DFT results

Task: estimate the PBEsol ΔSCF on r2SCAN+rVV10 geometries result for a surface Ru atom (bonded to 9 Ru, and to O of the adsorbate; level with the adsorbate-free surface's top heavy atom) beside intact adsorbed MeCHO on bare Ru(0001) (coverage 0.99 per nm²) (remark: at best metastable, as a reacted form is lower).
Answer: core-level Ru 3d5/2 binding energy (from the Fermi level, calibrated to one measured line) 279.84 eV and core-level Ru 3d5/2 binding-energy shift (relative to the substrate's own line) -0.15 eV

Q: What does PBEsol ΔSCF on r2SCAN+rVV10 geometries give for a surface Ru atom (bonded to 6 Al and 4 Ru, and to Cl of the adsorbate; level with the adsorbate-free surface's top heavy atom; one of 4 alike) beside reacted SiMeCl3 (split into CH3Si (on Al and Ru) and 3 × Cl (on Al and Ru)) on clean (110) surface of RuAl (adsorbed at an areal density of 1.00/nm²) (remark: its lab check passed, but had no case like this; its calibration, in a metal, may not carry over; other products may be lower)?
A: The core-level Ru 3d5/2 binding energy (from the Fermi level, calibrated to one measured line) is 278.60 eV.